Q: What does DFT (r2SCAN) give for C1 Ge1 Si1 Sn1 in Pmm2?
A: The electronic density of states near the Fermi level (within about 0.2 eV) is 0.344 states/eV per atom and the mean magnitude of the group velocity on the Fermi surface is 7.539 10⁵ m/s.

Q: What does PBE+D3(BJ) give for Ge1 Sn1 Te4 in Cmmm?
A: The electronic density of states near the Fermi level (within about 0.2 eV) is 0.889 states/eV per atom.